Simulation summary

Q: What does r²SCAN+rVV10 give for a single Cu adatom at a B step (with a triangular microfacet) of Ru(0001) (remark: this method missed its lab check on barriers; the program warned about an electronic state; the slab's magnetism may be an artefact)?
A: The Ea for step descent by hopping (initial state at the upper step edge) is 0.591 eV, the Ehrlich-Schwoebel (ES) barrier, hopping mechanism, as descent saddle minus terrace saddle is 0.552 eV, the energy barrier for an adatom at the upper step edge to descend by exchange with a step-edge atom is 1.036 eV and the ΔEES for the exchange mechanism, ETS(descent) − ETS(terrace) is 0.997 eV.

Q: What does transition-state theory on HSE06-D3(BJ)//r²SCAN+rVV10 give for HfCl4 adsorbed on a full inhibitor layer of butanoic acid (bound by nPrCOOH + NH2* → C4H7O2* + NH3; 4.3 per nm²), less one molecule per cell, on amorphous Si3N4 surface with 4.3 NH2 nm⁻² and 4.3 NH nm⁻² (1.16 nm² periodic slab, gas held at 10 Pa) (remark: not checked against measurements; one patch of a glass that a learned potential made; the slab has a lower form; with estimated vibrations)?
A: The log10 of the equilibrium fractional coverage by the intact molecule at 250 °C, ignoring reactions is 0.0.

Q: What does r²SCAN+rVV10 give for NH3 adsorbed on bare diamond(100), with symmetric dimers (2×1) (coverage 0.99 per nm², intact) (remark: this method missed its lab check)?
A: The adsorption energy (negative if bound) is -1.02 eV.

Task: estimate the r2SCAN result for a Ga atom (bonded to 5 O; 2.62 Å from the defect) at an O vacancy (charge 0; the missing O was bonded to 3 In and 1 Ga; nearest metals In at 1.6 Å, In at 2.2 Å, In at 2.5 Å, Ga at 2.6 Å and Zn at 3.4 Å) in amorphous InGaZnO4 of low density (4.75 g/cm³) (remark: not checked against measurements; a learned potential made the glass; with the core hole its sign may differ).
Answer: Ga 1s XPS binding energy shift (initial-state approximation) referenced to the mean of all Ga sites in the defect-free film 0.50 eV and ΔEB(Ga 1s, initial state) with respect to the same site in the defect-free cell 0.19 eV

Q: What does harmonic transition-state theory on RPBE//rev-vdW-DF2 give for the reaction SiH2I2* → SiH2I* + I* on Si-terminated tetragonal WSi2(112)?
A: The log10 of the reverse rate constant in s⁻¹ at 300 °C, per site at unit coverages is -2.8 and the log10 of the reactive sticking coefficient at 300 °C is -8.9.

Task: estimate the HSE06-D3(BJ)//r²SCAN+rVV10 with a CCSD(T) cluster correction result for the reaction F* + H* → HF(g) (recombinative desorption) at neighbouring atoms of two dimers in one row (Ge-F and Ge-H) on otherwise H-saturated Si(001)(2×1) (2.36 nm² slab cell) (remark: r2SCAN+rVV10 missed its lab check on barriers; a state with two lone dangling bonds may have a lower, spin-polarized form).
Answer: activation energy barrier (Ea) 2.10 eV and Eb,rev referenced to the adsorbed products 0.28 eV

Task: estimate the rev-vdW-DF2//r²SCAN+rVV10 result for the removal of one surface atom as TaCl(g) on initially bare cubic TaN(100), after adsorbing 7.8 Cl per nm² (0.77 nm² cell) (remark: not checked against measurements; an upper bound; r2SCAN+rVV10's magnetism here may be an artefact; the starting surface has a lower form).
Answer: energy required for removal at the least strongly held site found, any ligands being taken from the surface 8.10 eV

Q: What does r²SCAN+rVV10 give for a freestanding HfO2 membrane with (110) faces and 8 cation layers, derived from the polar oIII polymorph (Pca2_1) (polarization along c, H2O adsorbed on both sides, 5 per side per 36 Å² surface cell) (remark: not checked against measurements; some molecules are loosely bound and turn easily; sensitive to the arrangement of H)?
A: The ECoN in cation layer 1 (numbered from the side with the higher vacuum level) is 6.8, the ECoN in cation layer 2 (numbered from the side with the higher vacuum level) is 6.6, the ECoN in cation layer 3 (numbered from the side with the higher vacuum level) is 6.8, the ECoN in cation layer 4 (numbered from the side with the higher vacuum level) is 6.8, the ECoN in cation layer 5 (numbered from the side with the higher vacuum level) is 6.8 and the ECoN in cation layer 6 (numbered from the side with the higher vacuum level) is 6.8.

Task: estimate the harmonic transition-state theory on r²SCAN+rVV10//rev-vdW-DF2 result for *CH2C(O)CHC(CH2)O + *O → *CH2C(O)CHC(CH)O + *OH on Mo(321) (remark: the same calculation in rev-vdW-DF2 missed its lab check on barriers).
Answer: log10 of the forward rate constant in site⁻¹ s⁻¹ at 200 °C and unit coverages 0.5, log10 of the forward rate constant in site⁻¹ s⁻¹ at 300 °C and unit coverages 2.7, log10 of the forward rate constant in site⁻¹ s⁻¹ at 400 °C and unit coverages 4.3 and log10 of the reverse rate constant in s⁻¹ at 300 °C, per site at unit coverages 2.2

Task: estimate the transition-state theory on r²SCAN+rVV10 result for the reaction [C2H3O2]* + MoOF4 → F* + [C2H3O2]MoOF3* at a full inhibitor layer of acetic acid (bound by AcOH → C2H3O2* + ½ H2; 5.6 per nm²) on bare TiN(100) slab (1.78 nm² periodic slab, gas held at 10 Pa) (remark: not checked against measurements; each molecule is taken to wait as the bound ion; with estimated vibrations).
Answer: base-10 logarithm of the reverse rate coefficient in s⁻¹ at 400 °C 7.7

Q: What does DD-r²SCAN give for the V_La defect in hexagonal lanthanum(III) oxide (P-3m1, No. 164) (M_tot = 0 μ_B at q = -1, M_tot = 1 μ_B at q = -2, metastable state at q = -2) (remark: a lower electronic state was found; one charge is never the lowest (negative U); the carrier changes its orbital on the way; one vibration describes it poorly; the host also self-traps holes; such barriers missed their lab check, and real ones can be far lower)?
A: The classical hole-capture energy barrier from the crossing of the configuration-coordinate curves, initial charge -2 is 0.04 eV and the Marcus hole-capture barrier, q = -2 is 0.04 eV.

Task: estimate the r²SCAN+rVV10 result for isolated cesium atom on a free-standing hexagonal BN monolayer with a divacancy (adsorption configuration, supercell of 70 atoms excluding the adatom).
Answer: HOMO energy relative to the vacuum level on the atom's side -4.44 eV and ε_LUMO relative to E_vac on the atom's side -2.60 eV

Q: What does LDA give for Si-alloyed anatase TiO2 with 1 Si on the Ti sublattice per 8 formula units ((001) epitaxial film at a biaxial misfit strain of -2%, P2 phase) (remark: not checked against measurements)?
A: The strain energy E_strain relative to the zero-stress cell is 25.9 meV per formula unit and the avg. in-plane stress (tensile +, compressive −) is -5.9 GPa.

Q: What does r2SCAN give for one O atom captured by the Si monovacancy in Ni3Si (trinickel silicide) (Pm-3m, No. 221) (nearest neighbors of O: 4 Ni) (remark: not checked against measurements)?
A: The interstitial O–vacancy binding energy without zero-point correction (positive = attractive) is 1.43 eV and the vacancy trapping energy of interstitial oxygen with zero-point correction (positive when trapping is favorable) is 1.48 eV.

Task: estimate the ωB97M-V//ωB97X-D3(BJ) result for the gas-phase ligand exchange MoOCl3 + Si2H6 → MoH(O)Cl2 + SiH3SiH2Cl (remark: not checked against measurements).
Answer: reaction enthalpy ΔHr (298 K) -4.9 kJ/mol, molar Gibbs energy change on reaction at 100 °C and a pressure of 1 bar -10.5 kJ/mol, molar Gibbs energy change on reaction at 200 °C and a pressure of 1 bar -12.2 kJ/mol, molar Gibbs energy change on reaction at 300 °C and a pressure of 1 bar -14.0 kJ/mol and molar Gibbs energy change on reaction at 400 °C and a pressure of 1 bar -15.8 kJ/mol

Q: What does LDA give for polar orthorhombic (Pca21) HfO2 with Sn on 12.5% of the cation sites (stress-free, one quasi-random Hf28Sn4O64 cell, single domain, axis 1 the long one and 3 along the polarization as counted from fluorite) (remark: not checked against measurements)?
A: The piezoelectric stress coefficient e33 is -1.75 C/m2, the piezoelectric stress coefficient e31 is -1.88 C/m2, the piezoelectric stress coefficient e32 is -1.48 C/m2, the piezoelectric stress coefficient e15 is -0.25 C/m2 and the piezoelectric stress coefficient e24 is 0.56 C/m2.

Q: What does r²SCAN+rVV10 give for hexafluorobutadiene adsorbed on amorphous SiO2 with 4.1 OH per nm² (molecular adsorbate, areal density 0.69 nm⁻²) (remark: this method missed its lab check; one small patch, and a learned potential made the glass; the surface is metastable, as it has a lower form)?
A: The adsorption energy (negative if bound) is -0.74 eV.

Task: estimate the transition-state theory with Eckart tunneling on PBE0-D3(BJ)//ωB97X-D3(BJ) result for the gas-phase oxidative addition PtCl2(CO)2 + CH4 → PtH(CH3)Cl2(CO)2 (remark: the same calculation in ωB97M-V missed its lab check on rates; may be far slower at low pressure).
Answer: base-10 logarithm of the limiting high-pressure rate constant k∞ in cm³ molecule⁻¹ s⁻¹ at 100 °C -42.6, base-10 logarithm of the limiting high-pressure rate constant k∞ in cm³ molecule⁻¹ s⁻¹ at 200 °C -36.2, base-10 logarithm of the limiting high-pressure rate constant k∞ in cm³ molecule⁻¹ s⁻¹ at 300 °C -32.0 and base-10 logarithm of the limiting high-pressure rate constant k∞ in cm³ molecule⁻¹ s⁻¹ at 400 °C -29.0

Task: estimate the scalar-relativistic MP2 result for an isolated pair of neutral He and Ba atoms (lowest electronic state found, spin-unrestricted) (remark: unlike r2SCAN's).
Answer: net unpaired electron count at an internuclear distance of 0.1 Å 0.00, net unpaired electron count at an internuclear distance of 0.2 Å 0.00, net unpaired electron count at an internuclear distance of 0.25 Å 0.00, net unpaired electron count at an internuclear distance of 0.3 Å 0.00, net unpaired electron count at an internuclear distance of 0.7 Å 0.00 and net unpaired electron count at an internuclear distance of 0.8 Å 0.00

Q: What does r²SCAN ΔSCF on r²SCAN+rVV10 geometries give for an F atom (bonded to 3 Cu of the surface; one of 3 alike) of reacted BrF3 (split into Br (on Cu) and 3 × F (on Cu)) on adsorbate-free Cu (111) facet (surface coverage 1.14 nm⁻²) (remark: its lab check passed, but had no case like this; other products may be lower)?
A: The EB(F 1s) (EF = 0, calibrated to one experimental line) is 683.04 eV.

Q: What does RPBE//r²SCAN+rVV10 give for the ligand transfer F* + Hhfac → hfac* + HF, which hands hfac to a top Hf atom (originally bonded to 6 F) on (-111)-oriented HfF4 surface (lateral cell area of 1.78 nm²) (remark: r2SCAN+rVV10 missed its lab check on barriers)?
A: The E(TS) − E(adsorbed state) is 0.35 eV, the transition state energy with respect to the separated reactants is 0.91 eV, the reverse barrier height referenced to the adsorbed products is 0.51 eV and the maximum energy climb along the path through desorption, from any state to a later one is 0.91 eV.

Q: What does PBE0-D3(BJ)//ωB97X-D3(BJ) give for gas-phase OH⁺ formation via e⁻ + C(OH)2 → C(OH) + OH⁺ + 2e⁻ (remark: not checked against measurements)?
A: The Eth (thermochemical, 0 K) is 17.56 eV.

Task: estimate the r2SCAN result for an O atom (bonded to 2 In and 1 Ga; 3.83 Å from the defect) at interstitial H (charge +1; as a hydroxyl; nearest metals In at 2.7 Å, In at 2.7 Å, In at 2.9 Å, Ga at 2.9 Å and In at 3.0 Å) in amorphous In-Ga mixed oxide with a molar In-to-Ga ratio of 1:1 (remark: such values missed their lab check; a learned potential made the glass).
Answer: ¹⁷O C_Q 3.88 MHz and electric-field-gradient (EFG) asymmetry η 0.70

Task: estimate the r²SCAN ΔSCF on r²SCAN+rVV10 geometries result for a surface Si atom (bonded to 2 Co and Si, and to 2 O of the adsorbate; 1.3 Å below the adsorbate-free surface's top heavy atom) beside reacted O3 (split into 2 × O (on Si) and O (on Co and Si)) on adsorbate-free (111) surface of CoSi2 with Si/Co/Si as its top three atomic layers (surface coverage 0.91 nm⁻²) (remark: its lab check passed, but had no case like this; other products may be lower).
Answer: EB(Si 2p3/2) (EF = 0, calibrated to one experimental line) 100.75 eV, ΔBE(Si 2p3/2) vs. the substrate peak 1.36 eV, initial-state term of ΔEB(Si 2p3/2) relative to the substrate line 1.07 eV and Si 2p3/2 final-state shift vs. the substrate line 0.29 eV

Task: estimate the HSE06-D3(BJ)//r²SCAN+rVV10 result for the reaction Sc* + 3 F* + SiCl4(g) → Sc vacancy + ScF2Cl(g) + SiFCl3(g) at a top Sc atom (originally bonded to 5 F) on fivefold site on the (100) surface of ScF3 (lateral cell area of 1.62 nm²) (remark: r2SCAN+rVV10 missed its lab check on which materials etch; the vacancy's form may be peculiar to r2SCAN+rVV10).
Answer: overall reaction energy, normalised to the number of atoms removed 5.45 eV

Q: What does CCSD(T)//PBE0-D3(BJ) give for the gas-phase reaction SeH(tBu) → SeH + tBu?
A: The ΔH_diss(298 K) of the bond is 257.9 kJ/mol.

Q: What does r2SCAN give for the Σ9 (7 7 10)/(-1 -1 14)[1-10] asymmetric tilt grain boundary in bcc Ta (remark: this method missed its lab check; may depend on the cell's size)?
A: The GB energy is 1.433 J m⁻² and the excess volume per unit area is 0.27 Å.

Q: What does harmonic transition-state theory on rev-vdW-DF2 give for bond cleavage in Mo(NH)Cl* yielding Mo(NH)* and Cl* on the Mo/N-terminated (001) facet of β-phase Mo2N (remark: this method missed its lab check on barriers)?
A: The log10 of the forward rate constant in s⁻¹ at 200 °C is 2.1, the log10 of the forward rate constant in s⁻¹ at 300 °C is 3.9 and the log10 of the forward rate constant in s⁻¹ at 400 °C is 5.2.

Task: estimate the PBEsol on r²SCAN geometries result for the recoil ejection of Si from the surface of Si(111), with one H on each top Si atom (kick along the outward normal to the Si atom, which has 4 Si-Si bonds to the surface and lies 2.26 Å below the highest atom, 1.15 nm² cell at 0 K) (remark: the same calculation in r2SCAN missed its lab check on differences between elements' cohesive energies).
Answer: neutral Si removal energy at frozen geometry 9.24 eV

Q: What does r²SCAN+rVV10 give for pseudomorphic W/Mo(100) (θ = 2 ML) (remark: the slab's magnetism may be an artefact)?
A: The work function (WF) is 4.23 eV, the shortest adlayer–Mo(substrate) interatomic distance, first adlayer is 2.76 Å, the Bader charge per atom in the first layer is 0.06 e, the layer-resolved Hirshfeld spin moment per atom of the top layer, absolute value is 0.08 μ_B and the d-band center of the top layer relative to the Fermi level is 0.24 eV.

Task: estimate the RPBE on r²SCAN+rVV10 geometries result for one Na atom on a free-standing pristine WSe2 monolayer with the trigonal prismatic 1H structure (remark: not checked against measurements).
Answer: through-sheet diffusion barrier from where the atom lands 6.21 eV

Q: What does HSE06 give for Pt on Zr's site in ZrO2 (P42/nmc)?
A: The Pt–O nearest-neighbour bond length for charge +3 is 1.91 Å, the displacement of Pt from the lattice site in charge state +3 is 0.31 Å, the Pt–O nearest-neighbour bond length for charge 0 is 1.97 Å, the displacement of Pt from the lattice site in charge state 0 is 0.42 Å, the Pt–O nearest-neighbour bond length for charge -2 is 1.96 Å and the displacement of Pt from the lattice site in charge state -2 is 1.13 Å.